Formula	Symmetry	Method	Result
HgMg5O6	C2/m, monoclinic	HSE06	bulk modulus B 158 GPa
BiI6InK2	R3, rhombohedral	LDA	average volume per atom 43.0 A^3/atom